{"compound": "α-cristobalite SiO2(101) with 2.4 OSiMe3 and 2.4 OH per nm²", "system": "recoil ejection of Si(CH3)3 from the surface, kick along the outward normal to the group Si(CH3)3 as a whole, which has 1 Si-O bond to the surface and whose Si lies 2.25 Å below the highest atom, 1.63 nm² cell at 0 K", "method": "r2SCAN molecular dynamics", "remark": "not checked against measurements", "outward kinetic energy left to the Si(CH3)3 once it has escaped (estimated after a recoil of 9.128 eV) [eV]": 1.06}